Simulation summary

Ni3Co3FeMn (R-3m), -0.75% biaxial strain in the (0001) plane / PBEsol / ε_zz (z normal to the (0001) plane) 0.338 %
ThCr2Si2-type Pd2BaAs2, +3.6% biaxial strain in the (001) plane, other dimensions held / revPBE / density of states within about 0.2 eV of the Fermi energy 0.454 states/eV per atom
Al2AsSb (P-4m2) / PBE / elastic stiffness c13 39.99 GPa / elastic stiffness c33 88.57 GPa / elastic stiffness c44 43.08 GPa / Poisson's ratio (Voigt–Reuss–Hill average) 0.246 / Vickers hardness (empirical model) 5.213 GPa / v_L (polycrystal) 5.143 km s⁻¹
Sc3Hf (P-6m2) / r²SCAN / density of states within about 0.2 eV of the Fermi energy 1.732 states/eV per atom / average Fermi velocity 2.077 10⁵ m/s
ordered W0.5Mo0.5Se2 (P-6m2) / PBE+D3(BJ) (remark: without LO-TO splitting) / highest phonon wavenumber at q = 0 (without LO–TO splitting) 349 cm⁻¹
SnMgO2 (P4mm) / PBEsol0 / calculated band gap 2.86 eV
molybdenum mononitride (MoN) (P63/mmc) / PBE+D3(BJ) / formation energy from the elements -0.50 eV/atom; vs observed: MoN (phase not stated): formation enthalpy = -17 kcal/mol, or -0.369 eV/atom
Ta2CuAl (Pmmm) / PET-MAD-S 1.6 (machine-learned potential) / formation energy from the elements -0.07 eV/atom